According to DFT-PBEsol, MgGa4O7 (space group C2/c) has an ε_s of 22.
At the DFT-r2SCAN level, Ag2PdPt5 (space group Amm2) shows a N(E) within ~0.4 eV of E_F of 0.990 states/eV per atom, a Hill-averaged shear modulus G_H of 55.54 GPa, a polycrystalline Young's modulus (Hill) of 152.7 GPa, a highest zone-center phonon frequency of the computed cell of 202.6 1/cm, a mixing enthalpy with respect to Amm2 Ag3Pt5 and Amm2 Pd3Pt5 of -9.280 meV per atom and a Poisson's ratio (Voigt–Reuss–Hill average) of 0.375.
At the DFT-PBEsol level, Ni2CuIn3 (space group Cmmm) shows a wavenumber of the lowest-lying optical phonon at the Brillouin zone centre (negative if imaginary) of 65.51 1/cm, an electron-phonon coupling constant λ of 0.187 and an electron MFP at 300 K of 17.06 nm.
At the DFT-PBEsol level, VN2F4 (space group P-1) shows a largest local magnetic moment (spin contribution) of 1.100 μB.